MACE-MPA-0 (machine-learned potential) run on TaCoAl2 (space group I-4m2) finished: minimum optical phonon frequency ω_min at the Γ point (imaginary modes negative) = 90.11 cm^-1
PET-OMAD-S (machine-learned potential) run on Hg2ZnCd3SSe5 (space group P3m1) finished: minimum optical phonon frequency ω_min at the Γ point (imaginary modes negative) = 17.16 cm^-1
PET-OMat-S (machine-learned potential) run on WMoTe4, sheet finished: minimum optical phonon frequency ω_min at the Γ point (imaginary modes negative) = 71.92 cm^-1
PET-MAD-S 1.6 (machine-learned potential) run on SrCdF4 (space group P4/mmm) finished: minimum optical phonon frequency ω_min at the Γ point (imaginary modes negative) = 114.1 cm^-1
PBEsol run on RuIr (space group P4/mmm), sheared by +2.25% between the [001] and [110] axes finished: minimum optical phonon frequency ω_min at the Γ point (imaginary modes negative) = 143.2 cm^-1
PET-OMat-S (machine-learned potential) run on rhombohedral Sb (space group R-3m), +2.4% biaxial strain in the (0001) plane finished: minimum optical phonon frequency ω_min at the Γ point (imaginary modes negative) = 106.6 cm^-1
PBEsol+D3(BJ) run on Cd2HgS2Se (space group Cm) finished: minimum optical phonon frequency ω_min at the Γ point (imaginary modes negative) = 24.06 cm^-1
PET-OMat-S (machine-learned potential) run on In2Ga2NAs3 (space group R3m) finished: minimum optical phonon frequency ω_min at the Γ point (imaginary modes negative) = 27.55 cm^-1
GFN1-xTB (tight binding) run on AlB3N4 (space group Imm2), under an applied pressure of 3 GPa finished: minimum optical phonon frequency ω_min at the Γ point (imaginary modes negative) = -325.1 cm^-1
PBE run on magnesium tin nitride (space group R3m) finished: minimum optical phonon frequency ω_min at the Γ point (imaginary modes negative) = 122.5 cm^-1
PBE+D3(BJ) run on HfSnS2Se2 (space group P3m1), +3% (0001) biaxial strain, out-of-plane dimension fixed finished: minimum optical phonon frequency ω_min at the Γ point (imaginary modes negative) = 21.23 cm^-1, ⟨ε∞⟩ = 9.304, isotropically averaged refractive index n(λ → ∞) = 3.050
r2SCAN run on Si3As4 (space group P31c) finished: minimum optical phonon frequency ω_min at the Γ point (imaginary modes negative) = 59.01 cm^-1
PBEsol run on Al4P2AsSb (space group Pmm2), uniaxial [001] strain of +1.5% finished: minimum optical phonon frequency ω_min at the Γ point (imaginary modes negative) = 66.36 cm^-1
PBE run on Ta2ZnSn (space group Pmmm) finished: minimum optical phonon frequency ω_min at the Γ point (imaginary modes negative) = -45.99 cm^-1
PBEsol run on calcium diiodide (space group Pnnm), +1.6% uniaxial deformation along [010], cell otherwise fixed finished: minimum optical phonon frequency ω_min at the Γ point (imaginary modes negative) = 30.85 cm^-1, ⟨ε∞⟩ = 3.941, isotropically averaged refractive index n(λ → ∞) = 1.985 [observed: unstrained CaI2 (P-3m1): refractive index 1.8 (at 410 nm)]
PET-OMat-S (machine-learned potential) run on SbAsV2O8 (space group P1) finished: minimum optical phonon frequency ω_min at the Γ point (imaginary modes negative) = 69.76 cm^-1
MACE-MPA-0+D3(BJ) (machine-learned potential) run on HgZnSe2 (space group P3m1), sheared by +4.5% between the [11-20] and [1-100] axes finished: minimum optical phonon frequency ω_min at the Γ point (imaginary modes negative) = 26.03 cm^-1
PBEsol run on InGa2Sb2As (space group Imm2) finished: minimum optical phonon frequency ω_min at the Γ point (imaginary modes negative) = 51.33 cm^-1
PBE run on ZrBrCl (space group P4/nmm) finished: minimum optical phonon frequency ω_min at the Γ point (imaginary modes negative) = -117.5 cm^-1
EAM (force field) run on TiW (space group Cmmm), +1.6% (010) biaxial strain, out-of-plane dimension fixed finished: minimum optical phonon frequency ω_min at the Γ point (imaginary modes negative) = 94.91 cm^-1
PBE run on In2GaAlS6 (space group R3) finished: minimum optical phonon frequency ω_min at the Γ point (imaginary modes negative) = 68.42 cm^-1
PET-OMat-S+D3(BJ) (machine-learned potential) run on ScInN2 (space group P4/mmm), +1.5% uniaxial strain along [001], other dimensions held finished: minimum optical phonon frequency ω_min at the Γ point (imaginary modes negative) = 154.4 cm^-1
LDA run on wurtzite aluminium nitride (space group P63mc), +1.6% uniaxial deformation along [0001], cell otherwise fixed finished: minimum optical phonon frequency ω_min at the Γ point (imaginary modes negative) = 235.9 cm^-1
PET-OMat-S (machine-learned potential) run on Ni2CuIn (space group Amm2) finished: minimum optical phonon frequency ω_min at the Γ point (imaginary modes negative) = 71.60 cm^-1
rev-vdW-DF2 run on MoZrSe4 (space group P-6m2), (0001) in-plane biaxial strain of +1% finished: minimum optical phonon frequency ω_min at the Γ point (imaginary modes negative) = 20.14 cm^-1
MACE-MPA-0 (machine-learned potential) run on Ti2PdZn (space group P4/mmm), +2% biaxial strain in the (001) plane finished: minimum optical phonon frequency ω_min at the Γ point (imaginary modes negative) = 111.2 cm^-1
PBE run on GeSiO4 (space group Cmmm), (001) in-plane biaxial strain of -1.5% finished: minimum optical phonon frequency ω_min at the Γ point (imaginary modes negative) = 175.2 cm^-1
GFN1-xTB (tight binding) run on InAlP2 (space group P-4m2), uniaxial [110] strain of -1% finished: minimum optical phonon frequency ω_min at the Γ point (imaginary modes negative) = 66.32 cm^-1
PBEsol run on WRuSi (space group F-43m) finished: minimum optical phonon frequency ω_min at the Γ point (imaginary modes negative) = 214.5 cm^-1
rev-vdW-DF2 run on B11 ZrAg (space group P4/nmm) finished: minimum optical phonon frequency ω_min at the Γ point (imaginary modes negative) = 126.8 cm^-1
PBE run on LiGaAsCl (space group I212121), under an applied pressure of 3 GPa finished: minimum optical phonon frequency ω_min at the Γ point (imaginary modes negative) = 74.93 cm^-1
r2SCAN run on B2 YZn, (111) in-plane biaxial strain of -2% finished: minimum optical phonon frequency ω_min at the Γ point (imaginary modes negative) = 143.9 cm^-1